A V<sub>O</sub>-Cl<sub>O</sub> pair in corundum (Al<sub>2</sub>O<sub>3</sub>) (minimum-energy geometry along the jump path) was studied in GGA-PBEsol (remark: a rival form or path lies close; the pair may not be bound; not checked against measurements), where its lowest principal value of the defect elastic dipole, q = +3, Fermi energy at the valence-band maximum (expansion positive) equals 11.7 eV, its middle principal elastic dipole moment at charge +3, Fermi level at VBM (sign convention: positive expands the crystal) equals 17.6 eV and its highest principal component of the elastic dipole tensor, P<sub>max</sub> (charge state +3, Fermi level at the valence band maximum, positive for expansion of the host) equals 46.7 eV. Within rev-vdW-DF2, the reaction Al(C<sub>2</sub>H<sub>5</sub>)<sub>3</sub>* + CoCl<sub>2</sub>* → Al(C<sub>2</sub>H<sub>5</sub>)<sub>3</sub>Cl* + CoCl* on the Al/Co-terminated CoAl(110) surface (remark: this method puts whole depositions too far uphill; the program warned about an electronic state) is found to have a ΔE<sub>rxn</sub> (species adsorbed separately) of -0.14 eV. hydrogen interstitial (H_i) in amorphous Ga-Zn oxide with Ga:Zn = 1:2 (charge +1, hydroxyl O bonded to Zn at 2.03, 2.12 and 2.13 Å, next O at 2.23 Å from H) was studied in r2SCAN meta-GGA (remark: a learned potential made the glass; this method's wavenumbers just missed their lab check), where its harmonic O–H bond-stretching wavenumber equals 3627 cm⁻¹, its O–H distance equals 0.972 Å and its net Bader charge of H equals 0.58 e. thermal ALD of CuAl2 on Al-terminated θ-CuAl2(001) from Cu(hfac)2, then Al(CH3)3 (doses: 10 Pa for 2 s then 100 Pa for 10 s, with 5 s purges, hfac: hexafluoroacetylacetonate) was studied in a mean-field microkinetic model on rev-vdW-DF2 (worse than guessing on published processes) (remark: this model missed its lab check; the precursor already loosens a ligand as it lands; the model has no sink for the precursor's carbon, so any that stays limits growth; saturation is unsure, as dense layers rebuild the surface; no growth of CuAl2, with solid Al2O3 favoured; that may be false, as this functional puts deposition too far uphill), where its net Al GPC at 100 °C equals 0.00 atoms/nm², its net Cu GPC at 100 °C equals 0.00 atoms/nm², its net Al GPC at 200 °C equals 0.00 atoms/nm² and its net Cu GPC at 200 °C equals 0.00 atoms/nm². the silicon–lanthanum neutral-atom pair in isolation (lowest electronic state found, classical scattering, repulsive part of the potential, vs. center-of-mass energy) was studied in scalar-relativistic r2SCAN (remark: not checked against measurements), where its cross section for momentum transfer at an energy of 100 eV equals 4.54 Å², its cross section for momentum transfer at an energy of 300 eV equals 2.60 Å², its cross section for momentum transfer at an energy of 1000 eV equals 1.27 Å² and its cross section for momentum transfer at an energy of 3000 eV equals 0.607 Å². the third intermediate in the aqueous cleavage of the Ge-O bond of Ge(OH)F2-OGe(OH)3 (a cluster model of GeO2) by HCl (3 further explicit waters, etchant at 1 mol/L, its parts already together, associative path; at this point: adduct) was studied in ωB97M-V/SMD//B3LYP-D4, where its Wiberg bond order between the central Ge and the leaving O equals 0.38, its IAO charge on the central Ge atom equals 1.65 e, its leaving-oxygen IAO charge equals -0.78 e and its Wiberg bond index (WBI) for the new Ge-Cl bond equals 0.71. Within HSE06 on r2SCAN geometries, Ge:Sn (Fd-3m, [Sn] = 6.8×10²⁰ cm⁻³, 1.56% of Ge sites) (regularly spaced neutral dopants, constrained to the pristine r2SCAN cell, no SO coupling, CBM assigned to the L point) (remark: not checked against measurements) is found to have a host-band free-carrier density normalised to the dopant density of 0.00. a Ga dangling bond back-bonded to three N atoms near the interface of SiO<sub>2</sub> on the polar faces of Al<sub>0.25</sub>Ga<sub>0.75</sub>N (0.6 Å into the Al0.25Ga0.75N from interface 1, the metal face, (0001), of Al0.25Ga0.75N against SiO2, total charge 0, reaction: Ga• + H2 → Ga-H + H) was studied in r2SCAN + transition-state theory with a kT/h prefactor (remark: one path at one site in one model; the H2 is bound to the site; the released atom ends up bonded, not free; not checked against measurements), where its log10 of the forward rate constant (s⁻¹) from the ZPE-corrected barrier at 125 °C equals -0.6, its log10 of the forward rate constant (s⁻¹) from the ZPE-corrected barrier at 400 °C equals 5.1, its log10 k_−1 (k_−1 in s⁻¹, reverse step, ZPE-corrected) at 125 °C equals 2.2 and its log10 k_−1 (k_−1 in s⁻¹, reverse step, ZPE-corrected) at 400 °C equals 6.8.